Task: estimate the r2SCAN result for a Zn atom (neighbours O at 1.93, 1.99, 2.05 and 2.08 Å; H at 1.74 Å; nearest metal Zn at 3.09 Å; 1.74 Å from the defect) at an O vacancy holding two H (charge +1; as two H on metals; the missing O was bonded to 2 In, 1 Ga and 1 Zn; nearest metals In at 2.1 Å, Zn at 2.2 Å, Ga at 2.3 Å, In at 2.7 Å and Zn at 3.1 Å) in InGaZnO₄ in the amorphous state (remark: a learned potential made the glass; the structure isn't a minimum in HSE06; this form is never the stable one in HSE06).
Answer: s-orbital spin population in the atom's PAW sphere -0.011 electrons, atomic p spin population (PAW sphere) 0.002 electrons and d-orbital spin population in the atom's PAW sphere 0.081 electrons